We ran harmonic transition-state theory on RPBE//rev-vdW-DF2 on the reaction Rh(hfac)(CO)2* → Rh(hfac)(CO)* + CO* on Rh(111) precovered with 4.5 C2H5 per nm² (1.57 nm² cell, hfac: hexafluoroacetylacetonate) (remark: may be too fast, as any rise to the separated fragments isn't counted; the reactant is unbound in this method, so this means little) and found that its log10 of the forward rate constant in s⁻¹ at 200 °C is 10.1, its log10 of the forward rate constant in s⁻¹ at 300 °C is 10.6 and its log10 of the forward rate constant in s⁻¹ at 400 °C is 10.9.

When an antipolar Pbca HfO2 (001) slab in vacuum (6 cation layers) (indexing cell 10.0 Å × 5.2 Å × 5.0 Å, O-to-NH substitution density of 2 per 52 Å² per side) is calculated with r2SCAN+rVV10 (remark: not checked against measurements; the bare film is only metastable; sensitive to the arrangement of H), the ΔIP vs. bare film (bulk VBM reference, mean of both surfaces) is -1.05 eV.

We ran PBEsol ΔSCF on r2SCAN+rVV10 geometries on a surface O atom (bonded to H and 2 La, and to Zr of the adsorbate; level with the adsorbate-free surface's top heavy atom) beside the adsorbed product of the step O-H* + O-Zr(NEtMe)3* → (O)2Zr(NEtMe)2* + HNEtMe (earlier: Zr(NEtMe)4 binds at O-H and loses NEtMe as HNEtMe) on hydroxylated hexagonal La2O3(0001) (10.0 OH/nm²) (0.83 nm⁻² coverage) (remark: its lab check passed, but had no case like this; one of several forms of this termination; the surface is metastable, as it has a lower form; the product may have lower forms; a little less sure, as it converged slowly) and found that its BE(O 1s) relative to E_vac of the surface prior to adsorption (single-line experimental calibration) is 534.80 eV.

When an O atom (bonded to 1 In and 2 Ga at 1.89 to 2.10 Å) in amorphous In-Ga oxide (In:Ga = 1:5) (defect-free, quenched sample 4) is calculated with r2SCAN with semicore states (remark: such values missed their lab check; a learned potential made the glass), the ¹⁷O quadrupolar coupling constant C_Q is 6.13 MHz.

We ran HSE06 (partly with r2SCAN force constants) + T-matrix on scandium replacing carbon in zinc-blende SiC (+1 charge state, Sc relaxes to an interstitial-like position next to the vacated site) (remark: not checked against measurements; the defect's scattering is probably a little low; a charged defect's resonance can depend on the cell's size; from a small supercell, whose images affect the defect strongly) and found that its first (lowest) phonon-scattering resonance frequency, from phase shifts, whether sharp or broad is 6.5 THz.

When an O vacancy (charge +2; 2.3 Å into the amorphous SiO2 from the SiO2/Hf0.5Zr0.5O2 interface nearest the channel's lower face; nearest its centre are O at 2.6 Å, Si at 2.9 Å and O at 3.0 Å) in a stack of Hf0.5Zr0.5O2/SiO2 bilayer on (001) silicon is calculated with PBEsol on HSE06 geometries (remark: atoms' shifts narrowly missed their lab check; one small model of the interface; includes a wider rearrangement of the stack; atoms move off their sites), the initial-state O 1s XPS shift produced by the defect at a single atomic site 3.4 Å from its center is -0.01 eV, the initial-state O 1s BE shift due to the defect for the atom with the lower of 2 distinct values 3.5 Å from its center is -0.79 eV, the defect-induced initial-state O 1s binding-energy shift for one atom 3.5 Å from the defect center (higher-valued of 2 site types at that distance) is 0.51 eV, the initial-state Si 2p XPS shift produced by the defect at a single atomic site 3.5 Å from its center is -0.20 eV, the initial-state Si 2p XPS shift produced by the defect at a single atomic site 3.7 Å from its center is -0.12 eV and the initial-state O 1s BE shift due to the defect for the atom with the lower of 2 distinct values 3.7 Å from its center is -0.05 eV.

We ran r2SCAN+rVV10 on Sn/AlN(10-10) (single adatom, bare surface) (remark: this method missed its lab check on metal adatoms) and found that its E_ads (vs. isolated atom, negative = bound) is -2.847 eV.

We ran TASK on r2SCAN geometries on Fd-3m Si_(1−x)Mn_x with x = 0.781% (3.9×10²⁰ substitutional Mn atoms per cm³) (periodic dopants in charge state q = 0, undoped lattice parameters from r2SCAN, w/o SOC) (remark: not checked against measurements) and found that its theoretical E_g (undoped host) is 1.024 eV.

We ran DFT-r2SCAN on a near-interface Ge dangling-bond defect backed by one Ge and two Si at SiO2 on relaxed Si0.75Ge0.25(001) (0.9 Å into the Si0.75Ge0.25 from interface 1, total charge +1, reaction: Ge-H → bare Ge + H in a nearby bond) (remark: one path at one site in one model; the same calculation in HSE06 missed its lab check) and found that its transition-state energy relative to the neutral passivated site and a hole at the valence-band top of Si0.75Ge0.25 is 2.52 eV.

We ran DFT-r2SCAN on ZrO2 (polar orthorhombic, No. 29) doped with La and Mo on 12.5% and 6.25% of the cation sites respectively (unstressed, one Zr26La4Mo2O64 special quasi-random structure, single-domain, long axis labelled 1, positive 3 along the polarization relative to the fluorite parent phase) (remark: not checked against measurements; uncertain, as one strain is very soft) and found that its d33 is -4.3 pm/V, its d31 is -21.3 pm/V, its d32 is -2.3 pm/V, its d15 is -10.5 pm/V and its d24 is 11.1 pm/V.

We ran DFT-r2SCAN on copper in an interstitial position in rhombohedral LaAlO3 and found that its minimum Cu–O interatomic distance in charge state +3 is 1.82 Å, its minimum Cu–O interatomic distance in charge state +2 is 1.89 Å, its minimum Cu–O interatomic distance in charge state +1 is 1.93 Å and its minimum Cu–O interatomic distance in charge state 0 is 2.02 Å.

We ran DFT-r2SCAN on cleavage through a sheet of Pt on Ru sites in the (0001) plane of Ru (P63/mmc) (3.95 Pt per nm² or 1 per 4 primitive cells of the plane, neutral cell, cut between atomic planes 2.13 Å apart) and found that its cohesive stress at a rigid separation of 0.25 Å is 31.0 GPa, its cohesive stress at a rigid separation of 0.45 Å is 37.0 GPa, its cohesive stress at a rigid separation of 0.51 Å is 37.3 GPa, its cohesive stress at a rigid separation of 0.65 Å is 36.3 GPa, its cohesive stress at a rigid separation of 0.9 Å is 31.6 GPa and its cohesive stress at a rigid separation of 1.4 Å is 19.2 GPa.

When the reaction AsH2C(CH3)3(g) → AsHC(CH3)3* + H* (dissociative adsorption; AsHC(CH3)3 goes to the Ga atom and H to the Sb atom) at two bonded surface atoms (bare Ga and bare Sb) on bare GaSb(110) (A = 1.58 nm² per surface cell) is calculated with HSE06-D3(BJ)//r2SCAN+rVV10 (remark: r2SCAN+rVV10 missed its lab check on barriers), the E_a from the adsorbed state is 1.35 eV, the apparent activation energy (TS relative to the separated reactants) is 0.09 eV and the barrier for the reverse reaction is 1.02 eV.

We ran binary-encounter-Bethe (BEB) theory on G0W0 levels//ωB97X-D3(BJ) on gaseous SO2I2 (name: diiododioxosulfur) (remark: not checked against measurements) and found that its electron energy at the peak of the ionisation cross section is 68 eV.

We ran PBEsol on HSE06 geometries on carbon replacing oxygen next to strontium replacing zirconium in monoclinic ZrO2 (charge -1, spin 1/2, on the O site with 3 Zr at a mean 2.09 Å, about C1 symmetry, nucleus: Sr with 6 O at 2.29 to 2.50 Å, part of the defect, 2.9 Å from the atom with the most spin) (remark: the isotropic part lacks core polarization) and found that its ⁸⁷Sr Fermi contact constant a is 1.24 MHz and its ⁸⁷Sr anisotropic hyperfine coupling b (A∥ = a + 2b) is -0.24 MHz.

When germanium diffusion via vacancies in hexagonal Ta2AlC (No. 194) (replacing aluminum, with an aluminum-site vacancy as its partner) is calculated with RPBE on r2SCAN geometries (remark: the same calculation in r2SCAN missed its lab check), the activation energy of diffusion at a fixed vacancy concentration is 0.48 eV.

We ran r2SCAN+rVV10 on a Pbcn Hf0.5Zr0.5O2 (111) slab in vacuum (5 cation layers) (4.9 × 5.7 × 5.2 Å cell setting, Hf/Zr ordered in alternate layers, 2 O removed per 48 Å² of each surface and 2 F added per atom removed) (remark: not checked against measurements; the bare film is only metastable) and found that its E(products) − E(reactants) per O replaced by 2 F when the clean slab reacts with HF and liberates H2O is -2.600 eV and its ΔIP vs. bare film (bulk VBM reference, mean of both surfaces) is 1.39 eV.

When osmium replacing titanium in rutile TiO2 (charge +2, spin 1, about C2h symmetry, nucleus: Ti with 6 O at 1.90 to 2.10 Å, 3.65 Å from the atom with the most spin, mean of 2 alike) is calculated with PBEsol on HSE06 geometries (remark: not checked against measurements; the sign means little, as η is near 1), the quadrupole coupling constant eQV_zz/h for titanium-47 is -20.0 MHz.

We ran r2SCAN+rVV10 on the Ruddlesden-Popper phase Sr5Ti4O13 with 4 Ca substituted for Sr in a cell of 2 formula units (lowest-energy configuration found, zero stress, space group C2221) (remark: not checked against measurements) and found that its maximum atomic displacement of O relative to its ideal position is 0.45 Å.

We ran DFT-r2SCAN on an added Sb atom in a-AlN (q = +1, average of the lowest-energy sites of the cells) (remark: a learned potential made the glass) and found that its q_Bader(Sb) is 0.30 e and its total magnetic moment is 0.0 Bohr magnetons.

When Te-doped InSb (F-43m, 9.0×10²⁰ cm⁻³, 6.25% of Sb sites substituted) (neutral dopants in a periodic supercell, undoped r2SCAN+rVV10 lattice parameters) is calculated with DFT-r2SCAN (remark: the same calculation in HSE06 missed its lab check), the relative change in optical effective mass due to spin-orbit coupling for the undoped host with rigid bands at the same electron density is 1 %.

When C on As's site next to a vacancy of As in zinc-blende GaAs (F-43m) (charge 0, C1 symmetry, local vibrational mode: the highest of 3, mainly a stretch of Ga-C) is calculated with DFT-r2SCAN, the kinetic energy distribution (KED) fraction for the C atom in the defect is 0.93, the kinetic energy fraction of the mode localized on a Ga neighbor at 1.99 Å from the defect C is 0.06 and the displacement angle θ relative to ⟨100⟩ (defect C) is 26 degrees.

When an O atom (bonded to 1 In and 3 Zn; 3.67 Å from the defect) at interstitial H (charge +1; as a hydroxyl; nearest metals Zn at 2.2 Å, Zn at 2.3 Å, Zn at 2.5 Å, Zn at 2.8 Å and Zn at 2.9 Å) in a-In-Zn-O (cation ratio In:Zn = 1:5) is calculated with DFT-r2SCAN (remark: such values missed their lab check; a learned potential made the glass), the ¹⁷O quadrupolar coupling constant C_Q is 1.94 MHz and the asymmetry η_Q of the quadrupole coupling tensor is 0.72.

We ran ωB97M-V/C-PCM//B3LYP-D4 on aqueous Si-O scission with HF2⁻ as the etching species (Si(OH)2F-OSiH3 cluster for SiO2) (4 additional explicit H₂O, etchant at 1 mol L⁻¹, associative reaction path) (remark: this method missed its lab check) and found that its overall free-energy barrier ΔG‡ (25 °C, largest climb from the reactants or any earlier minimum) is 32.3 kJ/mol and its common logarithm of the transition-state theory (TST) rate per bond per second in 1 molar etchant at 25 °C is 7.1.

We ran r2SCAN+rVV10 on the etch step (*N)SiF3 + CH3F(g) → *N(CH3) + SiF4(g) (CH3F breaking the last Si-N back bond; once the site has reacted with 2 HF) on β-Si3N4(0001) with 6.0 F and 6.0 NH per nm² (1.50 nm² cell) (remark: one edge is a state of the slab's back) and found that its pre-reaction highest occupied energy level of the slab with respect to vacuum is -6.37 eV, its lowest unoccupied level of the slab relative to the vacuum level before reaction is -1.77 eV and its highest occupied orbital energy ε_HOMO of the slab relative to E_vac (post-step, any volatile product removed) is -5.97 eV.

We ran B2GP-PLYP-D3(BJ)//ωB97X-D3(BJ) on the gas-phase ion-pair formation e⁻ + Pd(OH)(Me-amd) → Pd(Me-amd)⁺ + OH⁻ + e⁻ (Me-amd: N,N'-dimethylacetamidinato) (remark: not checked against measurements) and found that its minimum energy thermochemically required for the reaction at 0 K is 7.69 eV.

When an O atom (bonded to 4 In; 2.76 Å from the defect) at an O vacancy holding two H (charge +2; as one H on metal and a hydroxyl; the missing O was bonded to 3 In and 1 Zn; nearest metals Zn at 1.8 Å, In at 2.2 Å, In at 2.3 Å, In at 2.8 Å and In at 3.0 Å) in amorphous In-Zn oxide (In:Zn = 1:1) is calculated with LAK on r2SCAN geometries (remark: such values missed their lab check; a learned potential made the glass), the ¹⁷O quadrupolar coupling constant C_Q is -1.99 MHz.

When an O atom (bonded to 3 Ga; 3.11 Å from the defect) at an O vacancy holding two H (charge +2; as one H on metal and a hydroxyl; the missing O was bonded to 2 Ga and 2 Zn; nearest metals Ga at 1.7 Å, Ga at 2.3 Å, Zn at 2.4 Å, Zn at 2.5 Å and Ga at 3.5 Å) in amorphous Ga-Zn oxide (Ga:Zn = 2:1) is calculated with HSE06 on r2SCAN geometries (remark: such values missed their lab check; a learned potential made the glass; the sign means little, as η is near 1), the ¹⁷O quadrupolar coupling constant C_Q is 4.06 MHz.

We ran r2SCAN-D4/SMD//B3LYP-D4 on the aqueous oxidation of the Si-H bond of Si(SiH3)(OH)2-H (a cluster model of silicon) by H2O2 with HF (3 further explicit waters, etchant at 1 mol/L, its parts already together, multistep oxidation) (remark: this method missed its lab check) and found that its overall free-energy barrier ΔG‡ (25 °C, largest climb from the reactants or any earlier minimum) is 51.8 kJ/mol and its log10 of the per-bond transition state theory rate in s⁻¹ at 25 °C with 1 M preformed etchant complex is 3.7.

When the band of the Si-H stretch of SiH3 bonded to Si (the higher in wavenumber of 2 such; one mode per cell) at the reacting site after the step SiH3CH3(g) → SiH3* + CH3* (at two bonded surface atoms (bare Si and bare Si)) on otherwise H-terminated Si(110) (in-plane cell area of 1.3 nm²) is calculated with DFT-PBEsol (remark: not checked against measurements; the product may have lower forms; rough, from few k-points), the IR intensity per cell summed over both in-plane directions is 150 km/mol.

We ran rev-vdW-DF2 on the reaction CH3NC(CH3)NCH2* → CH3NC(CH3)NCH* + H* on Al-terminated NiAl(100) (remark: not checked against measurements) and found that its Δ_rE for separately adsorbed species is 0.48 eV.

We ran HSE06 ΔSCF on HSE06+D3(BJ) geometries on an O atom (bonded to 2 Si at 1.62 Å with an angle of 129°; 5.3 Å from the defect's centre; 6.3 Å into the amorphous SiO2 from the interface) at an O vacancy (charge 0; 2.7 Å into the amorphous SiO2 from the interface) in a stack of a-SiO2/1L-MoS2 heterostructure (remark: atoms' shifts narrowly missed their lab check; one small model of the interface) and found that its ΔBE(O 1s) vs. the interior mean of defect-free amorphous SiO2 is -0.15 eV.